DFT results

the gas-phase reaction Ge(CH2SiMe3)Cl3 → GeCl3 + CH2SiMe3
functional: PBE0-D3(BJ)
Ge-C bond distance to the departing ligand in the reactant complex: 1.913 angstrom
total Wiberg-Mayer bond order to the leaving ligand: 0.91
relaxed force constant of the bond that breaks: 271 N/m
atoms-in-molecules (AIM) charge on the leaving ligand in the reactant: -0.22 e
vertical bond dissociation energy, electronic energy only: 373 kJ/mol